First-principles data

Compound; Space group; System; Functional; Remark; Result
WF6 adsorbed on GaN(10-10), with one OH on each top Ga and one H on each top N; -; coverage 1.01 per nm², intact; HSE06-D3//r²SCAN+rVV10; "not checked against measurements; at best metastable, as a reacted form is lower in r2SCAN+rVV10; a bond of the surface opens"; adsorption energy (negative if bound) -1.42 eV
amorphous HfO₂/amorphous In₃GaZn₂O₈ heterostructure; -; "Zn atom (bonded to 1 H at 1.79 Å and 3 O at 1.90 to 1.98 Å; bonded to the added H; 1.4 Å into the amorphous In3GaZn2O8 from the interface) at an O vacancy with added 2 H (charge +2; 0.4 Å into the amorphous In3GaZn2O8 from the interface) in a stack"; r²SCAN ΔSCF on HSE06 geometries; "atoms' shifts narrowly missed their lab check; one small model of the interface"; Zn 2p chemical shift from the average binding energy in the bulk-like region of the amorphous In₃GaZn₂O₈ in the absence of the defect 0.80 eV
Si₃N₄ capped with SiO₂; -; "interstitial O (charge -2; 2.6 Å into the amorphous Si3N4 from the interface; nearest its centre are O at 0.0 Å, Si at 1.6 Å and Si at 1.8 Å) in a stack"; PBEsol on HSE06 geometries; "atoms' shifts narrowly missed their lab check; one small model of the interface"; "initial-state N 1s BE shift due to the defect for the atom with the higher of 2 distinct values 2.8 Å from its center -0.60 eV; N 1s ΔBE due to the defect (initial state, single atom, r = 2.9 Å from the defect centre) -0.87 eV; N 1s ΔBE due to the defect (initial state, single atom, r = 3.0 Å from the defect centre) -0.89 eV; Si 2p ΔBE due to the defect (initial state, single atom, r = 3.0 Å from the defect centre) -0.88 eV; mean initial-state Si 2p core-level shift (CLS) in binding energy due to the defect for 2 atoms at 3.2 Å from its centre -0.87 eV; Si 2p ΔBE due to the defect (initial state, single atom, r = 3.3 Å from the defect centre) -1.33 eV"
bare W(110); -; "band of the symmetric W-O stretch of O bonded to Mo and two W (mixed with the Mo-O stretch of O bonded to Mo and two W; one mode per cell) at the reacting site after the step MoO2Cl2 → MoO2Cl* + Cl*, 1.1 nm² cell"; rev-vdW-DF2; "not checked against measurements; the product may have lower forms"; per-cell infrared absorption intensity for light polarized normal to the surface 1.3 km/mol
amorphous indium gallium zinc oxide with an atomic ratio of In:Ga:Zn = 2:1:3; -; "Zn atom (neighbours O at 1.94, 1.95, 1.97 and 2.06 Å; nearest metal In at 3.06 Å; 2.56 Å from the defect) at an O vacancy with one H 2.1 Å away (charge 0; as H on metal; the missing O was bonded to 2 In, 1 Ga and 1 Zn; the metals nearest to the vacant site are In at 1.7 Å, In at 1.8 Å, Ga at 2.5 Å, Zn at 2.6 Å and Zn at 3.2 Å)"; r2SCAN; "a learned potential made the glass; this form is never the stable one in HSE06"; "s-orbital spin population in the atom's PAW sphere -0.002 electrons; on-site p spin magnetisation within the PAW radius -0.002 electrons; net spin of d character in the atom's projector augmented-wave sphere 0.005 electrons"
substitutional Ti on Sc sites at the Al₃Sc(111)/TaN(0001) interface (WC-type TaN, Ta-terminated); -; one solute atom per 0.87 nm², matched at 1:4 surface cells, rotated by 0°, TaN strained by -1.6% and -1.6%; r2SCAN; "not checked against measurements; an idealized interface, with no sites tried inside the TaN"; E_seg at the most stable segregation site, relative to a substitutional site in bulk Al₃Sc (negative if bound) -0.36 eV
amorphous In-Ga-Zn oxide (In:Ga:Zn = 3:1:1); -; O atom (bonded to 3 In and 1 Ga at 1.90 to 2.26 Å), defect-free, quenched sample 6; LAK on r²SCAN geometries; "such values missed their lab check; a learned potential made the glass"; C_Q (e²qQ/h) of ¹⁷O -1.42 MHz
gaseous GaCl2(OCH2CF3); -; name: dichloro(2,2,2-trifluoroethoxo)gallium; binary-encounter-Bethe (BEB) theory on G0W0 levels//ωB97X-D3(BJ); not checked against measurements; "total electron impact ionisation cross-section at 100 eV 17.3 Å²; total electron impact ionisation cross-section at 200 eV 14.9 Å²; total electron impact ionisation cross-section at 500 eV 9.50 Å²; total electron impact ionisation cross-section at 1000 eV 6.00 Å²"
amorphous Si₃N₄ surface terminated with 4.3 NH₂ and 4.3 NH groups per nm²; -; band of the N-H stretch of NH bonded to two Si (one mode per cell) at the reacting site before the step N-H* + Hf(NMe2)4 → N-Hf(NMe2)3* + HNMe2, 1.2 nm² cell; PBEsol; "such values missed their lab check in r2SCAN+rVV10; one small patch, and a learned potential made the glass"; wave number (harmonic) 3465 cm⁻¹
ordered Hf₀.₅Zr₀.₅O₂; Pc, monoclinic; Mn replacing Hf (MnHf), polar orthorhombic phase, Hf and Zr in alternate (001) planes, charge 0, spin 3/2, about C1 symmetry, nucleus: O with 1 Mn at 2.00 Å, 1 Hf at 2.13 Å and 2 Zr at 2.13 to 2.31 Å, 2.0 Å from the atom with the most spin; DD-PBE0 on HSE06 geometries; -; "¹⁷O isotropic hyperfine coupling constant 0.62 MHz; anisotropic ¹⁷O hyperfine coupling constant b (A∥ = a + 2b) 2.33 MHz; ¹⁷O quadrupole coupling constant -2.81 MHz; spin density integrated over the atom's Voronoi cell -0.029 electrons"
amorphous indium gallium zinc oxide with an atomic ratio of In:Ga:Zn = 1:2:1; -; hydroxyl's O at an O vacancy holding two H (charge +2); r2SCAN; "such values missed their lab check; a learned potential made the glass; some sites include a lasting rearrangement of the glass"; "mean abs(C_Q) of ¹⁷O over 8 sites 5.74 MHz; 8-site minimum of the magnitude of C_Q = eQV_zz/h for O-17 4.24 MHz; largest absolute ¹⁷O NQCC (C_Q) of 8 oxygen sites 6.78 MHz; 1σ scatter of absolute ¹⁷O C_Q values over 8 sites 0.74 MHz"
reaction of H₃O⁺(aq) with the InAs model cluster In(OH)₂(H₂O)-AsH₂ that hydrolyzes the In–As bond; -; 3 further explicit waters, etchant at 1 mol/L, hydrolysis; PBE0-D3(BJ)/SMD//B3LYP-D4; "this method missed its lab check; the change with temperature is unreliable; the metal has fewer neighbors than in many solids, so may react far more easily than its film; the metal may hold too few waters; ωB97M-V's barriers on metals are below measured ones"; log₁₀(k_TST/s⁻¹) per bond (80 °C, [etchant] = 1 M) -0.3
glassy Al₂O₃; -; one triplet O2 molecule, at one cell's lowest site, centred 2.47 Å from the nearest atom of the undisturbed glass, closest contact O to Al 2.40 Å, at rest; r²SCAN+rVV10; "a learned potential made the glass; the search can miss sites where the gas takes an electron or reacts"; "highest harmonic normal-mode frequency of the gas species with the glass network fixed 1560 cm⁻¹; guest harm. vib. freq. (2nd highest, glass fixed) 290 cm⁻¹; 3rd highest harmonic frequency of the guest (host atoms fixed) 240 cm⁻¹; 4th highest harmonic frequency of the guest (host atoms fixed) 210 cm⁻¹; 5th highest harmonic frequency of the guest (host atoms fixed) 170 cm⁻¹; 6th highest harmonic frequency of the guest (host atoms fixed) 110 cm⁻¹"
bixbyite diindium trioxide; Ia-3, cubic; vacancy–Zn defect pair (VIn–ZnIn), on the In site with 6 O neighbours at a mean 2.18 Å and the In site with 6 O neighbours at a mean 2.19 Å, net spin 2 μB at charge 0 and 1 μB at charge -1; DD-r²SCAN; -; "mass-weighted atomic displacement between the relaxed 0 and -1 charge states 4.49 amu^½ Å; largest atom displacement on changing charge state, 0/-1 0.55 Å"
Hf-doped InP (F-43m, 6.1×10²⁰ cm⁻³, 3.12% of In sites substituted); -; periodic array of neutral dopants, at the undoped r2SCAN+rVV10 lattice, no spin-orbit coupling; LAK on r²SCAN geometries; "not checked against measurements; dopant states pin the Fermi level, so the carrier count is an estimate"; "Hf d-band center (minority spin, in the conduction band) relative to the valence band maximum 2.54 eV; minimum energy of the minority-spin Hf d band within the conduction band, measured from the valence-band edge 2.36 eV; E_top of the minority-spin Hf d conduction-band level − E_VBM 2.87 eV; occupancy of the minority-spin Hf d level in the conduction band 0.0 %; percentage of the minority-spin Hf d level in the conduction band residing on the Hf atom 39 %"
C at an interstitial site near the interface between (11-20)-oriented 4H-SiC and its SiO₂ overlayer; -; 0.7 Å into the 4H-SiC from interface 2, bonded to 1 C + 3 Si at charge +2, bonded to 1 C + 3 Si at charge -2, Fermi level at the VBM of 4H-SiC, against graphite; HSE06; "one site in one model; its depth differs with its charge; not checked against measurements"; formation energy for a defect charge of +1 0.45 eV